Computed values

We ran LAK on r²SCAN geometries on an O atom (bonded to 1 In, 1 Ga and 2 Zn; 3.29 Å from the defect) at an O vacancy (charge 0; the missing O was bonded to 1 Ga and 2 Zn; nearest metals Ga at 1.4 Å, Zn at 1.6 Å, Zn at 2.4 Å, Zn at 3.2 Å and In at 3.5 Å) in a-InGaZnO4 (low density, 5.24 g/cc) (remark: such values missed their lab check; a learned potential made the glass) and found that its ¹⁷O QCC (C_Q) is 1.51 MHz.